Simulation summary

Crystal	Symmetry	Functional	Wavenumber of the lowest-lying optical phonon at the Brillouin zone centre (negative if imaginary) [cm⁻¹]
TaTiScO6	P-31c	PBEsol	-28.69